| Formula | Space group | System | Theory | Result | lab value |
|---|---|---|---|---|---|
| Pd3Fe | Pm-3m | lattice fixed to that of Ni3Fe | revPBE | magnetic moment per atom 1.0 μ_B/atom | unstrained Pd3Fe (Cu3Au type, Pm-3m): saturation moment per atom 1.1 μB (atomically ordered, low temperature) |
| HgZn3S4 | P3m1 | -1.5% equibiaxial strain in (0001) | PET-OMat-S (machine-learned potential) | elastic strain energy 3.716 meV atom⁻¹; average in-plane stress (tensile positive) -1.871 GPa | - |